Ca3MgW4O16 (C2, #5); r²SCAN; first-shell ⟨d⟩ at the W site 1.885 Å